First-principles data

tetragonal Pd₁₂Cu₃Au (P4/mmm, #123) | r2SCAN | net magnetic moment: 0.00 μB per atom
triclinic LiSeBr₄ (P1̄, #2) | r2SCAN+rVV10 | net magnetic moment: 0.00 μB per atom
orthorhombic Ag₂CoF₅ (Pbam, #55) | r2SCAN+U+rVV10 | net magnetic moment: 0.50 μB per atom
trigonal CsGaNpBr₆ (P312, #149) | r2SCAN+rVV10 | net magnetic moment: 0.33 μB per atom
monoclinic KTl₂ReF₈ (P2/m, #10) | r2SCAN | net magnetic moment: 0.00 μB per atom
monoclinic KNa₂CeCl₈ (P2/m, #10) | r2SCAN+rVV10 | net magnetic moment: 0.00 μB per atom
cubic InHfF₆ (Fm3̄m, #225) | r2SCAN | net magnetic moment: 0.00 μB per atom
Sc4SiSb (P21/m) | r2SCAN | net magnetic moment: 0.00 μB per atom